First-principles data

- MgPt2Au8 [C2/m]: r2SCAN meta-GGA electric field gradient Vzz at Mg 0.14 ×10²¹ V/m², quadrupole asymmetry parameter for magnesium 0.89, magnitude of e²qQ/h at the Mg site 0.685 MHz, maximum magnesium nuclear quadrupole resonance (NQR) frequency 0.185 MHz
- BiO4Pa [I41/amd]: r2SCAN meta-GGA electric field gradient Vzz at Bi -0.33 ×10²¹ V/m², quadrupole asymmetry parameter for bismuth 0.00, magnitude of e²qQ/h at the Bi site 3.33 MHz, maximum bismuth nuclear quadrupole resonance (NQR) frequency 0.555 MHz, electric field gradient Vzz at Pa -4.16 ×10²¹ V/m², quadrupole asymmetry parameter for protactinium 0.00
- Cu2PbS4Si [P3221]: r2SCAN meta-GGA electric field gradient Vzz at Si 0.54 ×10²¹ V/m², quadrupole asymmetry parameter for silicon 0.92
- Al3Fe4Mo [P4/mmm]: r2SCAN meta-GGA electric field gradient Vzz at Mo -3.54 ×10²¹ V/m², quadrupole asymmetry parameter for molybdenum 0.04, magnitude of e²qQ/h at the Mo site 1.88 MHz, maximum molybdenum nuclear quadrupole resonance (NQR) frequency 0.564 MHz, electric field gradient Vzz at Fe -2.08 ×10²¹ V/m², quadrupole asymmetry parameter for iron 0.81